In the lab, Ce3Pt3Sb4 (I-43d) shows a band gap of 0.08 eV. With HSE06, we obtain for cubic Ce₃Pt₃Sb₄ (I4̄3d, no. 220) a calculated Eg (direct) of 0.85 eV. Calculations on cubic CaZrF₆ with HSE06 yield a calculated Eg (direct) of 9.26 eV and a calculated band gap with SOC of 9.22 eV.